* YSc in P-6m2, (11-20) surface, 3.4 Å film: PET-OMAD-S (machine-learned potential) specific surface energy 1.18 J m-2
* InGaSe2(110) in P4/mmm, film thickness 11.5 Å: vdW-DF-C09 (remark: doubtful: it includes the strain energy of another functional's geometry) specific surface energy 0.44 J m-2
* MoP in P-6m2, (11-20) surface, 4.9 Å film: optB86b-vdW (remark: doubtful: it includes the strain energy of another functional's geometry) specific surface energy 2.54 J m-2
* orthorhombic BaCl2(010), film thickness 7.0 Å: DFT-PBEsol specific surface energy 0.33 J m-2
* CuSe2(100) in Pnnm, film thickness 12.7 Å: DFT-r2SCAN (remark: doubtful: it includes the strain energy of another functional's geometry) specific surface energy 0.48 J m-2
* Be(11-20) in P63/mmc, film thickness 3.4 Å: DFT-r2SCAN (remark: doubtful: it includes the strain energy of another functional's geometry) specific surface energy 2.20 J m-2 [expt.: Be (hcp, P63/mmc): mean surface energy = 1 J/m²]
* rock-salt ScN in Fm-3m, (001) surface, 11.3 Å film: r2SCAN+D3(BJ)-ATM specific surface energy 1.58 J m-2
* Heusler AuAgZn2(110), film thickness 4.4 Å: DFT-PBEsol specific surface energy 0.96 J m-2
* CsCl-type TiCo(110), film thickness 8.4 Å: DFT-r2SCAN (remark: doubtful: it includes the strain energy of another functional's geometry) specific surface energy 2.27 J m-2
* Co2AlSi2 in P-3m1, (0001) surface, 4.6 Å film: DFT-PBE specific surface energy 1.52 J m-2
* Ba2N(10-11) in R-3m, film thickness 16.8 Å: AM05 specific surface energy 0.47 J m-2
* InGa2Sb3 in Imm2, (100) surface, 6.6 Å film: PET-MAD-S 1.6+D3(BJ) (machine-learned potential) specific surface energy 0.66 J m-2
* L12 Fe3Pd(111), film thickness 8.6 Å: DFT-PBEsol (remark: doubtful: it includes the strain energy of another functional's geometry) specific surface energy 2.14 J m-2
* vacancy-ordered double perovskite Cs2SnI6(111), film thickness 7.0 Å: MACE-MPA-0 (machine-learned potential) specific surface energy 0.04 J m-2
* W2MoSi6(010) in Immm, film thickness 7.9 Å: PET-OMAD-S (machine-learned potential) specific surface energy 2.46 J m-2
* matlockite-type SrFCl(100) in P4/nmm, film thickness 6.2 Å: r2SCAN+D3(BJ)-ATM+SOC (remark: doubtful: it includes the strain energy of another functional's geometry) specific surface energy 0.72 J m-2
* SnSiC2 in I-42d, (110) surface, 5.0 Å film: rev-vdW-DF2 (remark: doubtful: it includes the strain energy of another functional's geometry) specific surface energy 2.21 J m-2
* PbSi4Ge5(100) in I-4m2, film thickness 4.1 Å: DFT-PBE specific surface energy 0.63 J m-2
* TiCu in P-6m2, (11-20) surface, 6.8 Å film: DFT-PBE specific surface energy 1.58 J m-2
* CoNiGeSi in P21/m, (001) surface, 5.9 Å film: PET-OMat-S (machine-learned potential) specific surface energy 1.39 J m-2
* Ru3Ni in Cmc21, (110) surface, 13.5 Å film: MACE-MPA-0 (machine-learned potential) specific surface energy 2.94 J m-2
* CSi3(11-20) in R3m, film thickness 9.9 Å: DFT-PBE (remark: doubtful: it includes the strain energy of another functional's geometry) specific surface energy 0.74 J m-2
* WC-type NbN(11-20) in P-6m2, film thickness 8.9 Å: DFT-PBE specific surface energy 2.87 J m-2
* L12 AuCu3(111), film thickness 10.7 Å: MACE-MPA-0 (machine-learned potential) specific surface energy 0.99 J m-2